[PBEsol on rescaled r2SCAN geometries] Rh [Fm-3m], cleavage through a sheet of Os on Rh sites in the (111) plane, 4.0 Os per nm² or 1 per 4 primitive cells of the plane, neutral cell, cut between atomic planes 2.19 Å apart (remark: the same calculation in r2SCAN missed its lab check; may be of another magnetic state): change in the relaxed work of separation per Os atom (its segregation energy from the crystal to the new surface, negative if it embrittles) = 0.37 eV, relative change in the relaxed work of separation (from the pure crystal's) = 4.9 %
[r2SCAN+rVV10] α-cristobalite SiO2(101) with 4.9 single silanols per nm², reaction O-AlCl2* + N2H4 → O-AlCl(NHNH2)* + HCl (co-reactant's ligand exchange; following O-H* + AlCl3 → O-AlCl2* + HCl; the grafted Al is bonded to one O and one OH of the surface), 1.63 nm² cell (remark: the saddle covers only part of the step): zero-point correction to the activation barrier (from the adsorbed state) = -0.09 eV, zero-point correction to the transition-state energy (relative to the separated reactants) = 0.00 eV
[HSE06 on r2SCAN geometries] a-Ga₂O₃, O atom (bonded to 3 Ga; 3.77 Å from the defect) at an O vacancy holding one H (charge +1; as H on metal; the missing O was bonded to 3 Ga; nearest metals Ga at 1.7 Å, Ga at 1.9 Å, Ga at 2.8 Å, Ga at 2.9 Å and Ga at 3.2 Å) (remark: such values missed their lab check; a learned potential made the glass): quadrupole coupling C_Q of ¹⁷O = 5.11 MHz
[HSE06 ΔSCF on r2SCAN+rVV10 geometries] fluorinated monoclinic HfO2(-111), with 18.3 F per nm², surface Hf atom (bonded to 4 F and 4 O; 2.2 Å below the adsorbate-free surface's top heavy atom) beside intact adsorbed H2S, coverage 0.76 per nm² (remark: its lab check passed, but had no case like this; the surface is metastable, as it has a lower form; its calibration, in a metal, may not carry over; a bond of the surface opens; less sure for a transition metal in a compound): core-level Hf 4f7/2 binding energy (from the vacuum level of the adsorbate-free surface, calibrated to one measured line) = 24.93 eV